{"compound": "RbAsCl6", "space_group": "R-3m", "method": "HSE06", "calculated minimum vertical gap between the valence and conduction bands [eV]": 1.67}
{"compound": "La2AlMoO6", "space_group": "R-3", "method": "r2SCAN", "calculated minimum vertical gap between the valence and conduction bands [eV]": 1.90}
{"compound": "antimony sulfobromide", "space_group": "Pmc2_1", "method": "r2SCAN+D4", "calculated minimum vertical gap between the valence and conduction bands [eV]": 1.84, "measured": "SbSBr (SbSI type, Pnma): band gap 2.22 eV"}
{"compound": "Cs2SrSn4", "space_group": "R3m", "method": "PBE", "calculated minimum vertical gap between the valence and conduction bands [eV]": 0.85}